tungsten silicide WSi2, surface step with line direction [1-10] on the (110) plane, C11b structure, unreconstructed, one layer high by RPBE on rescaled PBEsol geometries (remark: the same calculation in r2SCAN+rVV10 missed its lab check; not converged with the slab's thickness or the k-mesh; the unreconstructed terrace may be unstable against steps) -> isolated-ledge energy per unit length extrapolated from vicinal surfaces with 7.8–15.6 Å wide terraces -17.8 meV/Å
Rh (space group Fm-3m), surface step with line direction [1-12] on the (110) plane, unreconstructed, one layer high by RPBE on rescaled PBEsol geometries (remark: the same calculation in r2SCAN+rVV10 missed its lab check; not converged with the slab's thickness or the k-mesh) -> isolated-ledge energy per unit length extrapolated from vicinal surfaces with 4.4–13.1 Å wide terraces 47.9 meV/Å